We ran rVV10 on monoclinic Bi3La3Se2TeY3 in Cm (remark: doubtful: it includes the strain energy of another functional's geometry) and found that its enthalpy of mixing ΔH_mix from the R3m end members LaYBiTe and LaYBiSe is 7.125 meV atom⁻¹.